First-principles data

| Compound | Space group | Case | Theory | Remark | Result |
|---|---|---|---|---|---|
| Na2UF6 | P321 | neutral Na vacancy, 27-atom cell | r2SCAN-L | - | total magnetization of the cell 5 Bohr magnetons; maximum local spin moment 1.645 Bohr magnetons |
| Co₂FeSi (cobalt iron silicide) | Fm-3m | Ru(Co), 1 in 16 | r2SCAN meta-GGA | doubtful | total magnetization of the cell 46.84 Bohr magnetons |